First-principles data

BaZnTiSe4 [P4/nbm] by HISS => theoretical energy band gap 3.03 eV
Cr3CN(110) [Cmcm], 10.5 Å thick by HISS => theoretical energy band gap 0.00 eV